Computed values

When a neutral Pd vacancy (next to 3 Au, 6 Pd and 3 Zn) in Pd5Au2Zn2 [C2/m] (36-atom cell) is calculated with r2SCAN, the density of electronic states g(E) within roughly 0.4 eV on either side of the Fermi level is 0.457 states/eV per atom.

We ran PBEsol on monoclinic BaSrPd₂Zn₂ [C2/m, no. 12] and found that its density of electronic states g(E) within roughly 0.4 eV on either side of the Fermi level is 0.427 states/eV per atom.

We ran HSE12s on tetragonal La₅SiTe₄ [I4/m, no. 87] and found that its density of electronic states g(E) within roughly 0.4 eV on either side of the Fermi level is 0.447 states/eV per atom.

When the neutral Ag self-interstitial (Agᵢ) in hexagonal CaLa₂Ag₆ [P6/mmm, no. 191] (27-atom simulation cell) is calculated with MS0, the density of electronic states g(E) within roughly 0.4 eV on either side of the Fermi level is 0.609 states/eV per atom.

We ran PBEsol on Ag substituting for Mg in hcp Mg [P63/mmc] (1 in 36) and found that its density of electronic states g(E) within roughly 0.4 eV on either side of the Fermi level is 0.390 states/eV per atom.

When monoclinic Au₆Ag₅Sn [C2/m, no. 12] is calculated with r2SCAN+SOC, the density of electronic states g(E) within roughly 0.4 eV on either side of the Fermi level is 0.281 states/eV per atom.

When a Zr-for-Ta substitution (Zr_Ta) (site 3 of 3) in tetragonal TiTaC₂ [P4mm, no. 99] (1 in every 12 substituted) is calculated with mBEEF, the density of electronic states g(E) within roughly 0.4 eV on either side of the Fermi level is 0.269 states/eV per atom.

When a Si-for-In substitution (Si_In) in trigonal Hf₄In₂BN [P3̄m1, no. 164] (1 in every 8 substituted) is calculated with r2SCAN, the density of electronic states g(E) within roughly 0.4 eV on either side of the Fermi level is 0.352 states/eV per atom.

When an Au-for-Ir substitution (Au_Ir) in cubic W₆IrCo [Pm3̄, no. 200] (1 in every 4 substituted) is calculated with r2SCAN, the density of electronic states g(E) within roughly 0.4 eV on either side of the Fermi level is 0.831 states/eV per atom, the spin polarisation of the electronic states near the Fermi level is -9.38 %, the cell spin magnetic moment is 9.85 μ_B and the maximum spin magnetic moment on a single atom is 1.694 μ_B.

When a neutral vacancy on the Y sublattice (V_Y) in tetragonal YFeSi [P4/nmm, no. 129] (24-atom simulation cell) is calculated with r2SCAN, the density of electronic states g(E) within roughly 0.4 eV on either side of the Fermi level is 0.745 states/eV per atom.

We ran HSE06 on orthorhombic FeCoPd₂AsP [I2₁2₁2₁, no. 24] and found that its density of electronic states g(E) within roughly 0.4 eV on either side of the Fermi level is 0.372 states/eV per atom.

We ran r2SCAN on a neutral vacancy on the Ti sublattice (V_Ti) in tetragonal HfTiNi₂Cu₂Ga₂ [P4̄m2, no. 115] (32-atom simulation cell) and found that its density of electronic states g(E) within roughly 0.4 eV on either side of the Fermi level is 0.465 states/eV per atom.

When a neutral H interstitial in Hf9In2Al [P4/mmm] (24-atom cell) is calculated with r2SCAN, the density of electronic states g(E) within roughly 0.4 eV on either side of the Fermi level is 0.727 states/eV per atom.

When orthorhombic Fe₆Ni₈AlGa [Cmmm, no. 65] is calculated with PBEsol, the density of electronic states g(E) within roughly 0.4 eV on either side of the Fermi level is 0.833 states/eV per atom, the spin polarisation of the electronic states near the Fermi level is -43.94 %, the Voigt–Reuss–Hill shear modulus is 90.90 GPa, the Young's modulus (Voigt–Reuss–Hill average) is 236.8 GPa, the maximum zone-centre vibrational frequency of the computational cell is 381.0 cm⁻¹ and the maximum spin magnetic moment on a single atom is 2.549 μ_B.

When rhombohedral TaNbC₂ [R3̄m, no. 166] is calculated with r2SCAN, the density of electronic states g(E) within roughly 0.4 eV on either side of the Fermi level is 0.335 states/eV per atom.

When a neutral N vacancy in ZnPbTi4N2 [P-6m2] (32-atom cell) is calculated with rVV10, the density of electronic states g(E) within roughly 0.4 eV on either side of the Fermi level is 0.694 states/eV per atom.

When cubic MnPd₇ [Fm3̄m, no. 225] is calculated with HSE06 (remark: not the ground state), the density of electronic states g(E) within roughly 0.4 eV on either side of the Fermi level is 0.508 states/eV per atom, the spin polarisation of the electronic states near the Fermi level is -64.98 % and the maximum spin magnetic moment on a single atom is 4.473 μ_B.

When triclinic FePt₃Cu₄ [P1̄, no. 2] is calculated with r2SCAN+rVV10, the density of electronic states g(E) within roughly 0.4 eV on either side of the Fermi level is 0.498 states/eV per atom, the spin polarisation of the electronic states near the Fermi level is -35.90 % and the maximum spin magnetic moment on a single atom is 3.241 μ_B.

We ran LDA on a neutral Rh vacancy (site 2 of 3) in Sr2Rh4BiSb3 [C222] (30-atom cell) and found that its density of electronic states g(E) within roughly 0.4 eV on either side of the Fermi level is 0.676 states/eV per atom.

When a P-for-B substitution (P_B) in trigonal La₃Pt₉ZnB₂ [P3̄m1, no. 164] (1 in every 4 substituted) is calculated with PBEsol, the density of electronic states g(E) within roughly 0.4 eV on either side of the Fermi level is 0.296 states/eV per atom.

We ran PBEsol on orthorhombic Cs₂WOBr₃Cl₂ [Fmm2, no. 42] (remark: doubtful: the average over energy may be far from the value at the Fermi level itself, and can even change the other way) and found that its density of electronic states g(E) within roughly 0.4 eV on either side of the Fermi level is 0.283 states/eV per atom.

We ran r2SCAN on a neutral vacancy on the Ru sublattice (V_Ru) (site 3 of 4) in tetragonal Ta₂WRu₉ [P4/mmm, no. 123] (48-atom simulation cell) and found that its density of electronic states g(E) within roughly 0.4 eV on either side of the Fermi level is 1.003 states/eV per atom.

When a neutral vacancy on the Y sublattice (V_Y) (site 1 of 2) in monoclinic CaY₂HfAs₄ [P2/m, no. 10] (32-atom simulation cell) is calculated with HSEsol, the density of electronic states g(E) within roughly 0.4 eV on either side of the Fermi level is 0.236 states/eV per atom.

When neutral Te on the Ga site (Te_Ga) (site 1 of 2) in tetragonal In₅Ga₃Te₈ [I4/mmm, no. 139] (32-atom simulation cell) is calculated with PBEsol, the density of electronic states g(E) within roughly 0.4 eV on either side of the Fermi level is 0.396 states/eV per atom.